Simulation summary

We ran scalar-relativistic CCSD(T) on the Sn + Tl system (two neutral atoms in free space) (lowest electronic state found, relative to the separate atoms) (remark: not checked against measurements; lacks spin-orbit coupling, which matters here) and found that its interaction energy (2 Å apart) is 3.734 eV, its interaction energy (2.2 Å apart) is 0.712 eV, its interaction energy (2.4 Å apart) is -0.905 eV and its interaction energy (2.6 Å apart) is -1.609 eV.
When the Ru + Sb system (two neutral atoms in free space) (lowest electronic state found, relative to the separate atoms) is calculated with scalar-relativistic MP2 (remark: not checked against measurements; far from CCSD(T), as second order isn't enough), the interaction energy (2.2 Å apart) is -3.279 eV.
When the V + Kr system (two neutral atoms in free space) (lowest electronic state found, relative to the separate atoms) is calculated with scalar-relativistic PBE0 (remark: not checked against measurements), the interaction energy (2 Å apart) is 2.386 eV, the interaction energy (2.2 Å apart) is 1.012 eV, the interaction energy (2.4 Å apart) is 0.425 eV, the interaction energy (2.6 Å apart) is 0.183 eV, the interaction energy (2.8 Å apart) is 0.084 eV and the interaction energy (3 Å apart) is 0.042 eV.
We ran scalar-relativistic MP2 on the Be + Pb system (two neutral atoms in free space) (lowest electronic state found, relative to the separate atoms) (remark: not checked against measurements; lacks spin-orbit coupling, which matters here) and found that its interaction energy (1.4 Å apart) is 11.05 eV, its interaction energy (1.5 Å apart) is 7.406 eV, its interaction energy (1.6 Å apart) is 4.415 eV, its interaction energy (1.8 Å apart) is 1.181 eV and its interaction energy (2 Å apart) is -0.329 eV.
We ran scalar-relativistic MP2 on the O + Ni system (two neutral atoms in free space) (lowest electronic state found, relative to the separate atoms) (remark: not checked against measurements) and found that its interaction energy (0.125 Å apart) is 10766.3 eV, its interaction energy (0.15 Å apart) is 7772.9 eV, its interaction energy (0.2 Å apart) is 4398.8 eV, its interaction energy (0.25 Å apart) is 2723.1 eV, its interaction energy (0.3 Å apart) is 1813.2 eV and its interaction energy (0.35 Å apart) is 1265.6 eV.
When the He + Ti system (two neutral atoms in free space) (lowest electronic state found, relative to the separate atoms) is calculated with scalar-relativistic Hartree-Fock (remark: not checked against measurements), the interaction energy (0.25 Å apart) is 719.6 eV, the interaction energy (0.3 Å apart) is 488.1 eV, the interaction energy (0.35 Å apart) is 339.1 eV, the interaction energy (0.4 Å apart) is 241.2 eV, the interaction energy (0.45 Å apart) is 175.8 eV and the interaction energy (0.5 Å apart) is 131.2 eV.
When the K + Os system (two neutral atoms in free space) (lowest electronic state found, relative to the separate atoms) is calculated with scalar-relativistic Hartree-Fock (remark: not checked against measurements; lacks spin-orbit coupling, which matters here), the interaction energy (1.6 Å apart) is 14.03 eV, the interaction energy (1.8 Å apart) is 7.441 eV, the interaction energy (2 Å apart) is 4.125 eV, the interaction energy (2.2 Å apart) is 2.407 eV and the interaction energy (2.4 Å apart) is 1.422 eV.
We ran scalar-relativistic ωB97M-V on the Na + As system (two neutral atoms in free space) (lowest electronic state found, relative to the separate atoms) (remark: not checked against measurements) and found that its interaction energy (1.8 Å apart) is 2.974 eV, its interaction energy (2 Å apart) is 0.894 eV, its interaction energy (2.2 Å apart) is -0.431 eV and its interaction energy (2.4 Å apart) is -1.062 eV.
When the Se + Ba system (two neutral atoms in free space) (lowest electronic state found, relative to the separate atoms) is calculated with scalar-relativistic Hartree-Fock (remark: not checked against measurements), the interaction energy (2.2 Å apart) is 0.483 eV and the interaction energy (2.4 Å apart) is -1.368 eV.
When the O + Sb system (two neutral atoms in free space) (lowest electronic state found, relative to the separate atoms) is calculated with scalar-relativistic Hartree-Fock (remark: not checked against measurements), the interaction energy (0.5 Å apart) is 840.1 eV, the interaction energy (0.6 Å apart) is 474.5 eV, the interaction energy (0.7 Å apart) is 282.1 eV, the interaction energy (0.8 Å apart) is 175.4 eV, the interaction energy (0.9 Å apart) is 112.6 eV and the interaction energy (1 Å apart) is 71.93 eV.
We ran scalar-relativistic CCSD(T) on the La + Lu system (two neutral atoms in free space) (lowest electronic state found, relative to the separate atoms) (remark: not checked against measurements) and found that its interaction energy (0.6 Å apart) is 2259.1 eV, its interaction energy (0.7 Å apart) is 1282.6 eV, its interaction energy (0.8 Å apart) is 758.2 eV, its interaction energy (0.9 Å apart) is 467.7 eV, its interaction energy (1 Å apart) is 297.3 eV and its interaction energy (1.1 Å apart) is 191.8 eV.
When an isolated pair of neutral Be and As atoms (lowest electronic state found, relative to the separate atoms) is calculated with scalar-relativistic CCSD(T) (remark: not checked against measurements), the interaction energy (1.4 Å apart) is 5.397 eV, the interaction energy (1.5 Å apart) is 2.899 eV, the interaction energy (1.6 Å apart) is 1.255 eV, the interaction energy (1.8 Å apart) is -0.291 eV and the interaction energy (2 Å apart) is -0.747 eV.